monoclinic zirconium tritelluride (ZrTe3) [#11]
functional: HSE06
electronic density of states near the Fermi level (within about 0.2 eV): 0.229 states/eV per atom

trigonal BaCuTeO6 [#149]
functional: MS-PBEl
computed band gap: 0.00 eV

L12 AgCu3 [#221], same cell size and shape as PdCu3
functional: r2SCAN
longitudinal sound velocity vl (polycrystalline): 5.042 km/s
shear sound speed (polycrystalline): 2.379 km/s
Debye temperature ΘD from the average sound velocity: 344.5 K

hexagonal SrHOF [#186], [1-100]–[11-20] shear strain: +1.5%
functional: WC
strain-induced change in total energy: 0.111 meV per atom
shear stress τ: 0.191 GPa

RuAuF6 [P-31c]
functional: r2SCAN
E_f: -1.60 eV per atom

tetragonal KBe4As3 [#123]
functional: r2SCAN
mean atomic volume: 17.4 Å³/atom

tetragonal Mg4IrCu3 [#123]
functional: r2SCAN
electronic density of states near the Fermi level (within about 0.2 eV): 0.380 states/eV per atom
modulus of rigidity (Hill average): 28.02 GPa
Young's modulus (Voigt–Reuss–Hill average): 76.35 GPa
elastic constant C11: 175.4 GPa
elastic constant C12: 16.73 GPa
elastic constant C13: 84.40 GPa

fergusonite lutetium orthoniobate, -1% [010] uniaxial strain
functional: MACE-MPA-0+D3(BJ) (machine-learned potential)
mean atomic volume: 11.8 Å³/atom

orthorhombic NbW3C4 [#42]
functional: PBEsol
mean atomic volume: 10.5 Å³/atom

rhombohedral Pb4GeS4Se [#160]
functional: PET-OMat-S (machine-learned potential)
lowest optical phonon frequency at Γ (imaginary shown as negative): -46.94 cm-1

SrCaBeP2 [Cmc21]
functional: PET-MAD-S 1.6 (machine-learned potential)
bulk modulus B: 57 GPa

orthorhombic HfSnS2Te2 [#74], biaxially strained by +2.4% in the (001) plane, cell otherwise fixed
functional: SCAN
electronic density of states near the Fermi level (within about 0.4 eV): 0.302 states/eV per atom

orthorhombic Hf2Ta3Al6 [#65]
functional: PET-OMAD-S (machine-learned potential)
mean atomic volume: 16.9 Å³/atom

rhombohedral Ca2Ni3As [#166], [0001]–[11-20] shear strain: +2.4%
functional: r2SCAN
electronic density of states near the Fermi level (within about 0.2 eV): 0.539 states/eV per atom
strain-induced change in total energy: 0.964 meV per atom
shear stress τ: 0.793 GPa

rhombohedral Li3VSSe3 [#160]
functional: HSE06
electron band mass: 2.05 m_e

tetragonal MnPd5Si [#123], +2.4% equibiaxial strain in (001)
functional: TPSS
computed band gap: 0.00 eV